bixbyite In2O3, arsenic substitutional on oxygen, charge +2, spin 1/2, about C1 symmetry, nucleus: In with 5 O at 2.09 to 2.24 Å and 1 As at 2.76 Å, 2.76 Å from the atom with the most spin
functional: hybrid DFT (HSE06)
remark: this charge is never the stable one; the isotropic part lacks core polarization
isotropic part of the ¹¹⁵In hyperfine interaction: -9.96 MHz
¹¹⁵In dipolar hyperfine coupling T (A∥ = A_iso + 2T): 19.4 MHz